Simulation summary

Crystal; Space group; System; Functional; Remark; Result
monoclinic HfZr2TiO8; Pm; -; GGA-PBEsol; -; "a 6.345 Å; cell parameter along the b axis 3.945 Å; lattice parameter c 9.463 Å; mass density 3.763 g/cc; average nearest-neighbor distance 1.933 Å; β angle of the conventional unit cell 90.06 deg"
trigonal PbZnSSe; P3m1; -; DFT-LDA; doubtful: the gap is so narrow that the bands may be inverted; electron effective mass 0.11 m₀
orthorhombic MnVC2; Amm2; -; PW91; -; net spin moment 0.17 μ_B/atom
trigonal In5GaP6; P3m1; [0001] axis strained uniaxially by -0.75%; GFN1-xTB (tight binding); -; "elastic strain energy 0.480 meV atom⁻¹; uniaxial stress σ (positive in tension) -0.733 GPa"
monoclinic Sr2Pd2Zn; C2/c; -; GGA-PBEsol; -; N(E) within ~0.2 eV of EF 0.428 states/eV per atom
epsilon-TiO; -; -; revPBE; doubtful; N(E) within ~0.2 eV of EF 0.129 states/eV per atom
monoclinic RuCoNi2Si8; P2/m; (001) plane strained biaxially by +2.4%; SCAN; -; theoretical VBM–CBM gap 0.00 eV
orthorhombic SnSi5; Imm2; 0.5 GPa; PBE0@PBE; -; theoretical VBM–CBM gap 1.48 eV